Crystal & Space group & System & Method & Remark & Result \\
\hline
Si(100)-(2×1), with one H on each dimer atom & - & reaction Si-H* + MoO2Cl2 → Si-Cl* + MoHO2Cl (ligand's swap with surface hydrogen), 1.18 nm² cell & rev-vdW-DF2//r2SCAN+rVV10 & not checked against measurements & adsorption energy before reaction (negative if bound) -0.38 eV; reaction energy (from the separated reactants to the separated products) 0.50 eV; reaction energy (from the separated reactants to the adsorbed products, before desorption) 0.08 eV; desorption energy of the gaseous product 0.41 eV \\
gas-phase reaction SiCl3(OMe) → SiHCl3 + HCHO & - & - & transition-state theory on ωB97M-V//PBE0-D3(BJ) & not checked against measurements & log10 of the high-pressure rate constant in s⁻¹ (200 °C) -25.0; log10 of the high-pressure rate constant in s⁻¹ (300 °C) -18.4; log10 of the high-pressure rate constant in s⁻¹ (400 °C) -13.7 \\
Mo (110), bare & - & GaCl3 adsorbed on a full inhibitor layer of (dimethylamino)trimethylsilane (bound by SiMe3(NMe2) → SiC5H14N* + ½ H2; 2.0 per nm²), 1.54 nm² slab cell, gas phase at 10 Pa & transition-state theory on optB88-vdW//r2SCAN+rVV10 & not checked against measurements; with estimated vibrations & log10 of the equilibrium fractional coverage by the intact molecule, ignoring reactions (250 °C) 0.0 \\
amorphous InGaZnO4 & - & Zn atom (bonded to 4 O; 2.51 Å from the defect) at interstitial H (charge +1; as a hydroxyl; nearest metals Ga at 2.5 Å, Zn at 2.5 Å, Zn at 2.5 Å, Zn at 2.6 Å and Ga at 3.0 Å) & LAK on r2SCAN geometries & such values missed their lab check; a learned potential made the glass & quadrupole coupling C_Q of ⁶⁷Zn 23.2 MHz \\
Ni grown pseudomorphically on Au(110) & - & - & RPBE & the same calculation in r2SCAN+rVV10 missed its lab check on wetting; two layers have merged into one denser, buckled layer & energy per atom to add monolayer 3 from the unstrained bulk metal -0.11 eV \\
hydrogenated amorphous SiCN with 39 atomic percent hydrogen (simulated as Si$_{36}$N$_{22}$C$_{28}$H$_{54}$) & - & reaction Si-N + H2O → Si-OH + H-N of one molecule with one Si-N bond, for one representative 1.72 Å Si–N bond, attacked Si coordinated by 4 N, leaving N by 3 Si, at 120° and 127° to the breaking bond & r2SCAN+rVV10 & the glass is a bond-switching model & zero-point correction to the energy of the molecule beside the bond before it reacts (relative to the free gas and the empty glass) 0.06 eV \\
bixbyite indium oxide & - & Ni-for-In substitution, charge 0, spin 1/2, on the In site with 6 O at a mean 2.18 Å, about Ci symmetry, nucleus: Ni with 6 O at 1.96 to 2.18 Å, part of the defect and with the most spin & hybrid DFT (HSE06) & not checked against measurements & quadrupole coupling eQVzz/h of ⁶¹Ni -33.9 MHz; field-gradient asymmetry η 0.03 \\
GeSb$_3$Zr$_5$ & P6$_3$/mcm & r2SCAN-optimized geometry & LAK & - & mean Fermi velocity 4.04 ×10⁵ m/s \\
SnO2 (P42/mnm) with Nb on 4.17% of the Sn sites (1.1×10²¹ cm⁻³) & - & periodic array of neutral dopants, at the undoped r2SCAN lattice, no spin-orbit coupling & TASK on r2SCAN geometries & not checked against measurements; dopant states pin the Fermi level, so the carrier count is an estimate & mean energy of the lowest majority-spin Nb d level in the conduction band (above the valence band edge) 3.04 eV; bottom of the lowest majority-spin Nb d level in the conduction band (above the valence band edge) 3.02 eV; top of the lowest majority-spin Nb d level in the conduction band (above the valence band edge) 3.05 eV; filling of the lowest majority-spin Nb d level in the conduction band 91 %; share on Nb of the lowest majority-spin Nb d level in the conduction band 76 % \\
Ni2Al3 & P-3m1 & H migration by the interstitial mechanism & PBEsol on rescaled r2SCAN geometries & not checked against measurements & migration barrier for diffusion within the (001) plane (without zero-point energy) 0.60 eV; migration barrier for diffusion within the (001) plane (with zero-point energy from r2SCAN) 0.59 eV \\
2H-molybdenum disulfide & P6$_3$/mmc & Fe-for-Mo substitution & r2SCAN+rVV10 with HSE06 band edges & a further charge may be stable; this method missed its lab check & highest stable charge 1 e \\
BN & F-43m & Cr on B's site, charge +1, 2 unpaired electrons, no free-carrier scattering & PBEsol (partly with r2SCAN force constants) + T-matrix and Boltzmann transport & the same calculation in r2SCAN missed its lab check on dopants that give free carriers; the defect's scattering is probably a little low; leaves out scattering by the defect's spin or reorientation; from a small supercell, whose images affect the defect strongly & threshold defect concentration (lowering the lattice thermal conductivity at 300 K by 10%) 3.3e+18 cm⁻³; threshold defect concentration (lowering the lattice thermal conductivity at 300 K by 50%) 6.5e+19 cm⁻³ \\
monoclinic ZrO2 & P21/c & F on O's site next to interstitial F, in its lowest form at each charge & DD-r2SCAN & not checked against measurements & relaxation volume (charge +1, Fermi level at the valence band top) 3.3 Å³; relaxation volume (charge +1, Fermi level at the conduction band bottom) 3.6 Å³ \\
titanium trialuminide & I4/mmm & Si diffusion via vacancies, Al-site substitutional–vacancy pair, vacancy also on the Al site & RPBE on r2SCAN geometries & not checked against measurements; an upper bound; activation energies built on it missed their lab check & migration barrier (within the (001) plane) 0.94 eV; upper bound on the migration barrier (in all three dimensions) 1.12 eV; top of the highest hop in which the guest moves (above the lowest guest-vacancy pair) 0.91 eV \\
CH$_3$CH(CH$_3$)CH$_2$CH(CH$_3$)CH$_3$(ads) on Ru(10-11) & - & - & r2SCAN+rVV10//rev-vdW-DF2 & the same calculation in rev-vdW-DF2 missed its lab check & adsorption energy (negative if bound) -1.06 eV; formation energy (against CH4(g) and H2(g)) 3.19 eV \\
the reaction CH3C(CH)CH2* → CH2C(CH)CH2* + H* on Al/Ir-terminated IrAl(110) & - & - & harmonic transition-state theory on RPBE//rev-vdW-DF2 & - & log10 of the forward rate constant in s⁻¹ (200 °C) 2.6; log10 of the forward rate constant in s⁻¹ (300 °C) 4.3; log10 of the forward rate constant in s⁻¹ (400 °C) 5.5; log10 of the backward rate constant in s⁻¹ (300 °C, per site at unit coverages) 9.0 \\
amorphous Al$_2$O$_3$ with 7.2 OH/nm² & - & reaction O-H* + WF6 → O-WF5* + HF at a full inhibitor layer of bis(dimethylamino)dimethylsilane (bound by SiMe2(NMe2)2 + H* → SiC4H12N* + C2H7N; 1.8 per nm²), less one molecule per cell,, 1.11 nm² slab cell, gas phase at 10 Pa & transition-state theory on r2SCAN+rVV10 & not checked against measurements; one patch of a glass that a learned potential made; other bonds change too; the slab has a lower form; with estimated vibrations & log10 of the net rate per site in s⁻¹, ignoring competing reactions (250 °C) 2.4; log10 of the net rate per site in s⁻¹, ignoring competing reactions (400 °C) 1.7; log10 of the net rate per site in s⁻¹, ignoring competing reactions (550 °C) 1.3 \\
zinc-blende gallium arsenide & - & Hf-for-Ga substitution, charge +1, atom: Ga with 4 As at 2.44 to 2.48 Å, 4.1 Å from the defect & DFT (r2SCAN) & - & Bader charge of Ga (ground state) 0.67 e; change in the Bader charge of Ga (from the perfect crystal) 0.00 e \\
SiO$_2$(101) surface in the α-cristobalite phase with a silanol number of 4.9 OH/nm² (single silanols) & - & etch step (*O)3Si(OH) + H2O(g) → (*O)2Si(OH)2 + *OH (H2O breaking the Si-O back bond, with a neighbouring group of the surface as the proton's relay), 1.63 nm² slab model & r2SCAN+rVV10 & - & zero-point correction to the activation barrier (from the adsorbed state) -0.10 eV; zero-point correction to the transition-state energy (relative to the separated reactants) 0.01 eV; zero-point correction to the adsorption energy before reaction 0.11 eV; zero-point correction to the reaction energy (from the separated reactants to the product) 0.11 eV \\
amorphous oxide of In and Zn in the atomic ratio 5:1 & - & O atom (bonded to 4 In; 3.99 Å from the defect) at interstitial H (charge +1; as a hydroxyl; nearest metals In at 2.6 Å, In at 2.7 Å, In at 2.9 Å, In at 3.0 Å and In at 3.2 Å) & DFT (r2SCAN) & not checked against measurements; a learned potential made the glass; without the cell's charged background, about 0.2 eV higher per unit of positive charge; with the core hole its sign may differ & initial-state O 1s binding-energy shift (relative to its element's mean in the defect-free film) 0.65 eV; initial-state O 1s binding-energy shift (relative to the same atom without the defect) 0.01 eV \\
Ir(111) with one fcc-bound O atom per four top-layer Ir atoms (2×2 periodicity) & - & N atom (bonded to 2 C and Sn, and to Ir of the surface; one of 2 alike) of intact adsorbed Sn(NMe2)4, θ = 0.98 nm⁻² & r2SCAN+rVV10 & partly dissociated, with a bond stretched by over 18% & bond length N-C 1.47 Å; bond length N-Sn 2.47 Å; bond length N-Ir (to the surface) 2.15 Å; height above the adsorbate-free surface's top heavy atom 1.1 Å \\
thermal ALD of Rh on Rh(211) from [RhCl(PF3)2]2, then N2H4 & - & doses: 10 Pa for 2 s then 100 Pa for 10 s, with 5 s purges & a mean-field microkinetic model on optB88-vdW//rev-vdW-DF2 (worse than guessing on published processes) & this model missed its lab check; every site acts as a step edge in the model; self-limited growth; growth may be false, as it's under a layer whose volatility is assumed & net Rh growth per cycle (100 °C) 2.2 atoms/nm² \\
SiGe (F-43m) with 6.25% of the Si atoms replaced by N (1.5×10²¹ cm⁻³) & - & non-SOC calculation, ordered alloy host at its undoped r2SCAN lattice constants, periodic neutral impurity array & HSE06 on r2SCAN geometries & not checked against measurements; its carriers are neither clearly free nor bound & shift of the valence band edge on doping (aligned at the host's cores) -0.103 eV; spectral weight kept by the valence band edge 88 %; share of the valence band edge on N 3.3 %; spin splitting of the valence band edge (minority minus majority) 0.012 eV \\
disilicon dinitride oxide & Cmc2$_1$ & interstitial Ga, in the lowest-lying minimum on its diffusion path & DFT (r2SCAN) & not checked against measurements & relaxation volume (charge +1, Fermi level at the valence band top) 8.0 Å³; relaxation volume (charge +1, Fermi level at the conduction band bottom) 18.6 Å³ \\